DFT results

PBEsol ΔSCF on r2SCAN geometries predicts that the complex formed by an oxygen substitutional on carbon and a boron substitutional on carbon in 4H-carborundum (space group P63mc) (4H polytype, charge -1, on the C site with 4 Si at 1.89 Å, atom: O with 2 Si at 1.67 Å, part of the defect) (remark: such values missed their lab check) has an O 1s core-level shift with respect to O_C in the +2 charge state of -3.02 eV. HSE06 hybrid DFT predicts that an arsenic substitutional on oxygen in sapphire (aluminum(III) oxide) (charge 0, spin 1/2, about C2 symmetry, nucleus: Al with 5 O at 1.78 to 2.18 Å, 2.28 Å from the atom with the most spin, mean of 2 alike) has a ²⁷Al quadrupolar coupling constant of -12.9 MHz, a nuclear quadrupole coupling asymmetry η of 0.26, a spin-up minus spin-down electron count in the atom's Voronoi cell of 0.047 electrons, a s-projected spin magnetization within the atom's PAW sphere of 0.008 electrons, a spin-up minus spin-down p occupation in the atom's PAW sphere of 0.013 electrons and a d-orbital spin population in the atom's PAW sphere of 0.006 electrons.